r2SCAN+rVV10 predicts that YLuNi2In4 (Amm2) has a formation energy of -0.5 eV per atom.

SCAN predicts that AcLaS<sub>4</sub> (#8) (remark: doubtful: it includes the strain energy of another functional's geometry) has a formation energy of -2.1 eV per atom.